Computed values

reaction AlCpI2* → AlCpI* + I* on Al-terminated D023-ZrAl3(110) by harmonic transition-state theory on RPBE//rev-vdW-DF2 → log10 of the rate constant of the forward reaction in s⁻¹ at 200 °C 11.9, log10 of the rate constant of the forward reaction in s⁻¹ at 300 °C 12.0, log10 of the rate constant of the forward reaction in s⁻¹ at 400 °C 12.0, log10(k_rev/s⁻¹) at 300 °C, per site at unit coverages 7.8, log10 γ at 300 °C, γ = reaction probability per gas-surface collision 0.0
amorphous In-Ga-Zn-O (In:Ga:Zn = 3:1:1), In atom (bonded to 6 O; 3.97 Å from the defect) at an O vacancy (charge 0; the missing O was bonded to 4 In; nearest metals In at 1.9 Å, In at 2.3 Å, In at 2.6 Å, In at 2.6 Å and In at 2.8 Å) by DFT-r2SCAN (remark: not checked against measurements; a learned potential made the glass; it may ionize in a larger cell; with the core hole its sign may differ) → initial-state chemical shift of the In 1s binding energy from its mean in the defect-free film -0.13 eV, In 1s BE shift (initial state only, same atom, defective minus pristine) 0.23 eV